Calculated properties

Q: What does PET-OMat-S (machine-learned potential) give for Sc3Ir2Sn3 in P-62m?
A: The bulk modulus is 101 GPa.